Simulation summary

formula; symmetry; system; functional; result
CuRu4Ti3; R-3m; -; PET-MAD-S 1.6 (machine-learned potential); volume 14 Å³ per atom
Al4As4InSb; Imm2; -; DD-r2SCANH; calculated smallest direct gap 1.822 eV
GaAl2P3; Imm2; at 2 GPa; PET-OMAD-S (machine-learned potential); volume 20 Å³ per atom
Al2NP; Pmn21; biaxial ε_∥ = +1%, (001) plane; HSE06; calculated smallest direct gap 1.079 eV
CdZn4S2Se3; R3m; -; HSE06; calculated smallest direct gap 2.376 eV
FNaRb2Te; P4/mmm; -; r2SCAN; hole mass (harmonic mean over directions) 0.611 m_e
GePb9; R3m; -; PBEsol; volume 39 Å³ per atom
F4PdZn; I-4; -; HSE06; calculated smallest direct gap 3.964 eV
In2Lu3Ru4Y3; I4/mmm; -; HSE06; calculated band gap 0.0 eV
Al4GaInPd4; C2/m; -2% [001] uniaxial strain; r2SCAN; "longest distance from Ga to its first shell of neighbours 2.603 Å; mean transverse strain 0.622 %"
AsB3N2; I-4m2; -; HSE06; calculated band gap 1.7 eV
LaCuS2; P3m1; +2.25% shear strain between [0001] and [1-100]; HSE06; "calculated smallest direct gap 2.996 eV; energy relative to the unstrained cell 0.708 meV/atom; shear stress 0.440 GPa"